1. underdense amorphous InGaZnO<sub>4</sub> of density 5.53 g/cm³, O atom (bonded to 2 In, 1 Ga and 1 Zn; 2.94 Å from the defect) at an O vacancy (charge 0; the missing O was bonded to 2 In and 2 Zn; nearest metals In at 1.6 Å, In at 1.9 Å, Zn at 2.4 Å, Zn at 3.1 Å and Ga at 3.6 Å): r²SCAN (remark: such values missed their lab check; a learned potential made the glass) quadrupole coupling C_Q of ¹⁷O -3.37 MHz, field-gradient asymmetry η 0.20